First-principles data

Ti3O3N2 in No. 8 | r2SCAN | gravimetric heat capacity at constant volume (298 K): 0.654 J/(g K)